According to HSE06, the $\mathrm{N_{O}}$–$\mathrm{N_{O}}$ complex in cuprite (Cu$_{2}$O) (charge-state-specific ground-state geometry) (remark: the spin is unsure; the supercell may bias an open shell's anisotropy; not checked against measurements) has a CTL (+1/0) referenced to the valence band edge, cell volume changed hydrostatically by -1.5% of 0.098 eV, a CTL (+1/0) referenced to the valence band edge, cell volume changed hydrostatically by +1.5% of 0.102 eV, an ε(+1/0) − E$_{VBM}$ at -2% (001) biaxial strain, lowest-energy orientation of 0.085 eV, an ε(+1/0) − E$_{VBM}$ at +2% (001) biaxial strain, lowest-energy orientation of 0.054 eV, a (+1/0) charge transition level above the VBM at -1% strain under uniaxial stress along [110], most favorable defect orientation of 0.084 eV and a (+1/0) charge transition level above the VBM at +1% strain under uniaxial stress along [110], most favorable defect orientation of 0.090 eV.
According to HSE06, Be on C's site next to interstitial H in C in Fd-3m (in its lowest form at each charge) has a CTL (0/-1) referenced to the valence band edge, cell volume changed hydrostatically by -1.5% of 0.759 eV, a CTL (0/-1) referenced to the valence band edge, cell volume changed hydrostatically by +1.5% of 0.792 eV, an ε(0/-1) − E$_{VBM}$ at -2% (001) biaxial strain, lowest-energy orientation of 0.609 eV, an ε(0/-1) − E$_{VBM}$ at +2% (001) biaxial strain, lowest-energy orientation of 0.596 eV, a (0/-1) charge transition level above the VBM at -1% strain under uniaxial stress along [110], most favorable defect orientation of 0.737 eV and a (0/-1) charge transition level above the VBM at +1% strain under uniaxial stress along [110], most favorable defect orientation of 0.745 eV.
At the HSE06 level, Hf on Al's site next to Zn on Al's site in wurtzite AlN in P63mc (in its lowest form at each charge) (remark: not checked against measurements) shows a CTL (+1/0) referenced to the valence band edge, cell volume changed hydrostatically by -1.5% of 0.398 eV, a CTL (+1/0) referenced to the valence band edge, cell volume changed hydrostatically by +1.5% of 0.411 eV, a defect level E(+1/0) − E$_{v}$, (001) biaxial strain of -2% of 0.462 eV, a defect level E(+1/0) − E$_{v}$, (001) biaxial strain of +2% of 0.328 eV, a (+1/0) charge transition level above the VBM at -1% strain under uniaxial stress along [100], most favorable defect orientation of 0.418 eV and a (+1/0) charge transition level above the VBM at +1% strain under uniaxial stress along [100], most favorable defect orientation of 0.389 eV.
At the HSE06 level, the $\mathrm{Mo_{i}}$ defect in GaAs (charge-state-specific ground-state geometry) shows a CTL (+2/+1) referenced to the valence band edge, cell volume changed hydrostatically by -1.5% of 0.347 eV, a CTL (+2/+1) referenced to the valence band edge, cell volume changed hydrostatically by +1.5% of 0.398 eV, an ε(+2/+1) − E$_{VBM}$ at -2% (001) biaxial strain, lowest-energy orientation of 0.261 eV, an ε(+2/+1) − E$_{VBM}$ at +2% (001) biaxial strain, lowest-energy orientation of 0.293 eV, a (+2/+1) charge transition level above the VBM at -1% strain under uniaxial stress along [110], most favorable defect orientation of 0.306 eV and a (+2/+1) charge transition level above the VBM at +1% strain under uniaxial stress along [110], most favorable defect orientation of 0.346 eV.
At the HSE06 level, the $\mathrm{Sn_{Zn}}$–$\mathrm{V_{Zn}}$ complex in ZnO (charge-state-specific ground-state geometry) (remark: it may have changed its form; not checked against measurements) shows a CTL (+1/0) referenced to the valence band edge, cell volume changed hydrostatically by -1.5% of 0.481 eV.
At the HSE06 level, the $\mathrm{Si_{Hf}}$–$\mathrm{Ta_{Hf}}$ complex in o-HfO$_{2}$ in Pca2$_{1}$ (charge-state-specific ground-state geometry) (remark: its two charges lie on unlike sites or axes; not checked against measurements) shows a CTL (+1/-1) referenced to the valence band edge, cell volume changed hydrostatically by -1.5% of 4.885 eV, a CTL (+1/-1) referenced to the valence band edge, cell volume changed hydrostatically by +1.5% of 4.783 eV, a defect level E(+1/-1) − E$_{v}$, (001) biaxial strain of +2% of 4.777 eV, a thermodynamic transition level ε(+1/-1) relative to the valence band maximum, uniaxial stress along [100] giving -1% strain of 4.804 eV and a thermodynamic transition level ε(+1/-1) relative to the valence band maximum, uniaxial stress along [100] giving +1% strain of 4.850 eV.
At the HSE06 level, the $\mathrm{S_{C}}$–$\mathrm{F_{i}}$ complex in 4H-SiC (charge-state-specific ground-state geometry) (remark: not checked against measurements) shows a CTL (0/-1) referenced to the valence band edge, cell volume changed hydrostatically by -1.5% of 3.090 eV, a CTL (0/-1) referenced to the valence band edge, cell volume changed hydrostatically by +1.5% of 3.057 eV, a defect level E(0/-1) − E$_{v}$, (001) biaxial strain of +2% of 2.919 eV, a (0/-1) charge transition level above the VBM at -1% strain under uniaxial stress along [100], most favorable defect orientation of 3.003 eV and a (0/-1) charge transition level above the VBM at +1% strain under uniaxial stress along [100], most favorable defect orientation of 3.016 eV.
According to HSE06, the $\mathrm{Rh_{Ga}}$ defect in GaP (charge-state-specific ground-state geometry) (remark: the spin is unsure; not checked against measurements) has a CTL (0/-1) referenced to the valence band edge, cell volume changed hydrostatically by -1.5% of 0.952 eV, a CTL (0/-1) referenced to the valence band edge, cell volume changed hydrostatically by +1.5% of 0.888 eV, an ε(0/-1) − E$_{VBM}$ at -2% (001) biaxial strain, lowest-energy orientation of 1.042 eV, an ε(0/-1) − E$_{VBM}$ at +2% (001) biaxial strain, lowest-energy orientation of 0.890 eV, a (0/-1) charge transition level above the VBM at -1% strain under uniaxial stress along [110], most favorable defect orientation of 0.906 eV and a (0/-1) charge transition level above the VBM at +1% strain under uniaxial stress along [110], most favorable defect orientation of 0.985 eV.
At the HSE06 level, the $\mathrm{F_{O}}$–$\mathrm{Hf_{Y}}$ complex in bixbyite Y$_{2}$O$_{3}$ (charge-state-specific ground-state geometry) (remark: the pair may not be bound; its two charges lie on unlike sites or axes; not checked against measurements) shows a CTL (+2/0) referenced to the valence band edge, cell volume changed hydrostatically by -1.5% of 4.680 eV, a CTL (+2/0) referenced to the valence band edge, cell volume changed hydrostatically by +1.5% of 4.647 eV, an ε(+2/0) − E$_{VBM}$ at -2% (001) biaxial strain, lowest-energy orientation of 4.663 eV, an ε(+2/0) − E$_{VBM}$ at +2% (001) biaxial strain, lowest-energy orientation of 4.583 eV, a (+2/0) charge transition level above the VBM at -1% strain under uniaxial stress along [110], most favorable defect orientation of 4.653 eV and a (+2/0) charge transition level above the VBM at +1% strain under uniaxial stress along [110], most favorable defect orientation of 4.649 eV.
According to HSE06, the $\mathrm{C_{B}}$–$\mathrm{Si_{B}}$ complex in cubic BN (charge-state-specific ground-state geometry) (remark: the pair may not be bound; not checked against measurements) has a CTL (+2/0) referenced to the valence band edge, cell volume changed hydrostatically by -1.5% of 3.852 eV, a CTL (+2/0) referenced to the valence band edge, cell volume changed hydrostatically by +1.5% of 3.773 eV, an ε(+2/0) − E$_{VBM}$ at -2% (001) biaxial strain, lowest-energy orientation of 3.735 eV, an ε(+2/0) − E$_{VBM}$ at +2% (001) biaxial strain, lowest-energy orientation of 3.528 eV, a (+2/0) charge transition level above the VBM at -1% strain under uniaxial stress along [110], most favorable defect orientation of 3.738 eV and a (+2/0) charge transition level above the VBM at +1% strain under uniaxial stress along [110], most favorable defect orientation of 3.688 eV.
According to HSE06, the $\mathrm{Mg_{Ga}}$–$\mathrm{Zn_{Ga}}$ complex in GaN (charge-state-specific ground-state geometry) (remark: the pair may not be bound; its two charges lie on unlike sites or axes; not checked against measurements) has a CTL (-1/-2) referenced to the valence band edge, cell volume changed hydrostatically by -1.5% of 1.071 eV, a CTL (-1/-2) referenced to the valence band edge, cell volume changed hydrostatically by +1.5% of 1.052 eV, a defect level E(-1/-2) − E$_{v}$, (001) biaxial strain of -2% of 1.104 eV, a defect level E(-1/-2) − E$_{v}$, (001) biaxial strain of +2% of 0.896 eV, a (-1/-2) charge transition level above the VBM at -1% strain under uniaxial stress along [100], most favorable defect orientation of 1.072 eV and a (-1/-2) charge transition level above the VBM at +1% strain under uniaxial stress along [100], most favorable defect orientation of 1.043 eV.
At the HSE06 level, the $\mathrm{Ge_{Al}}$–$\mathrm{Hf_{Al}}$ complex in sapphire (Al$_{2}$O$_{3}$) (charge-state-specific ground-state geometry) (remark: the supercell may bias an open shell's anisotropy; not checked against measurements) shows a CTL (-1/-2) referenced to the valence band edge, cell volume changed hydrostatically by -1.5% of 7.002 eV, a CTL (-1/-2) referenced to the valence band edge, cell volume changed hydrostatically by +1.5% of 6.738 eV, a defect level E(-1/-2) − E$_{v}$, (001) biaxial strain of +2% of 6.348 eV, a thermodynamic transition level ε(-1/-2) relative to the valence band maximum, uniaxial stress along [100] giving -1% strain of 6.928 eV and a thermodynamic transition level ε(-1/-2) relative to the valence band maximum, uniaxial stress along [100] giving +1% strain of 6.780 eV.
At the HSE06 level, the $\mathrm{La_{Hf}}$–$\mathrm{V_{O}}$ complex in zircon-type HfSiO$_{4}$ (charge-state-specific ground-state geometry) (remark: not checked against measurements) shows a CTL (+1/-1) referenced to the valence band edge, cell volume changed hydrostatically by -1.5% of 3.689 eV, a CTL (+1/-1) referenced to the valence band edge, cell volume changed hydrostatically by +1.5% of 3.725 eV, a defect level E(+1/-1) − E$_{v}$, (001) biaxial strain of -2% of 3.753 eV, a defect level E(+1/-1) − E$_{v}$, (001) biaxial strain of +2% of 3.679 eV, a (+1/-1) charge transition level above the VBM at -1% strain under uniaxial stress along [100], most favorable defect orientation of 3.702 eV and a (+1/-1) charge transition level above the VBM at +1% strain under uniaxial stress along [100], most favorable defect orientation of 3.696 eV.
At the HSE06 level, the $\mathrm{Al_{Zr}}$–$\mathrm{Ti_{Hf}}$ complex in ordered Hf$_{0.5}$Zr$_{0.5}$O$_{2}$ in Pc (ordered alloy, ground-state structure in each charge state) (remark: the pair may not be bound; the supercell may bias an open shell's anisotropy; a doubtful electronic state; it may have changed its form; not checked against measurements) shows a CTL (-2/-3) referenced to the valence band edge, cell volume changed hydrostatically by -1.5% of 5.322 eV.
At the HSE06 level, N on O's site next to interstitial Li in alpha-quartz SiO2 in P3221 (in its lowest form at each charge) (remark: the supercell may bias an open shell's anisotropy; not checked against measurements) shows a CTL (+1/0) referenced to the valence band edge, cell volume changed hydrostatically by -1.5% of 2.315 eV, a CTL (+1/0) referenced to the valence band edge, cell volume changed hydrostatically by +1.5% of 2.281 eV, a defect level E(+1/0) − E$_{v}$, (001) biaxial strain of -2% of 2.350 eV, a defect level E(+1/0) − E$_{v}$, (001) biaxial strain of +2% of 2.220 eV, a (+1/0) charge transition level above the VBM at -1% strain under uniaxial stress along [100], most favorable defect orientation of 2.315 eV and a (+1/0) charge transition level above the VBM at +1% strain under uniaxial stress along [100], most favorable defect orientation of 2.274 eV.
According to HSE06, the $\mathrm{Hf_{La}}$–$\mathrm{V_{La}}$ complex in hexagonal La$_{2}$O$_{3}$ (charge-state-specific ground-state geometry) (remark: the supercell may bias an open shell's anisotropy; not checked against measurements) has a CTL (-2/-3) referenced to the valence band edge, cell volume changed hydrostatically by -1.5% of 5.064 eV, a CTL (-2/-3) referenced to the valence band edge, cell volume changed hydrostatically by +1.5% of 5.070 eV, a defect level E(-2/-3) − E$_{v}$, (001) biaxial strain of -2% of 5.263 eV, a defect level E(-2/-3) − E$_{v}$, (001) biaxial strain of +2% of 4.790 eV, a (-2/-3) charge transition level above the VBM at -1% strain under uniaxial stress along [100], most favorable defect orientation of 5.068 eV and a (-2/-3) charge transition level above the VBM at +1% strain under uniaxial stress along [100], most favorable defect orientation of 5.034 eV.